Simulation summary

Within DFT-HSE06, a Hf atom (bonded to 5 O at 2.03 to 2.46 Å and 1 N at 2.08 Å; bonded to the added N; 0.3 Å into the amorphous HfO2 from the interface) at an O vacancy with added N (charge -1; 0.9 Å into the amorphous InGaZn4O7 from the interface) in a stack of amorphous HfO2 on an amorphous InGaZn4O7 substrate (remark: one small model of the interface) is found to have a hafnium partial atomic charge (IAO scheme, ground state) of 1.41 e.
A Hf atom (bonded to 6 O at 1.93 to 2.24 Å; 1.3 Å into the amorphous HfO2 from the SiO2/HfO2 interface nearest the channel's lower face) in a stack of HfO2/nitrided SiO2 on Si(001) was studied in DFT-HSE06 (remark: one small model of the interface), where its hafnium partial atomic charge (IAO scheme, ground state) equals 1.59 e.
Within DFT-HSE06, a Hf atom (bonded to 7 O at 1.98 to 2.68 Å and 1 H at 2.04 Å; bonded to the added H; 0.8 Å into the orthorhombic Hf0.5Zr0.5O2 from the interface) at an O vacancy with added H (charge +1; 0.8 Å into the orthorhombic Hf0.5Zr0.5O2 from the interface) in a stack of o-Hf0.5Zr0.5O2(100)/a-SiO2 heterostructure (remark: one small model of the interface; the alloy is an ordered stand-in) is found to have a hafnium partial atomic charge (IAO scheme, ground state) of 1.58 e.